Computed values

- wurtzite GaN (P63mc), Ca on Ga's site, charge +1, spin 1, about Cs symmetry, nucleus: Ga with 4 N at 1.93 to 1.95 Å, 3.4 Å from the atom with the most spin, mean of 2 alike: DFT-HSE06 (remark: the isotropic part lacks core polarization) ⁶⁹Ga isotropic hyperfine coupling -6.87 MHz, axial hyperfine coupling constant b of ⁶⁹Ga (with A∥ = a + 2b) 0.28 MHz